{"compound": "Ga2BP3", "space_group": "P3m1", "system": "-2.25% biaxial strain in the (0001) plane", "method": "PBEsol", "V/N [A^3/atom]": 17}